Computed values

Ag2Se (silver selenide) (space group Pnma) by DFT-LDA (remark: doubtful: it includes the strain energy of another functional's geometry) => ΔE (vs. P212121 phase) 7.66 meV per atom